Simulation summary

CuCr2O4 in I41/amd (start: HSE06) was studied in spin-polarised G₀W₀@HSE06, where its margin from the conduction edge up to the lowest empty d level by G0W0 from HSE06 equals 0.00 eV.